crystal, case, method, remark, "σ_n (direct multiphonon, 300 K, q = -1) [cm²]"
4H-SiC, "Fe_Si center, Si(h) site, total magnetization 5 μ_B (q = -1) and 4 μ_B (q = -2)", r²SCAN + one-dimensional multiphonon theory with HSE06 coupling, "one charge would lose its carrier to a band; such values missed their lab check badly, and real capture can be far faster", 8e-20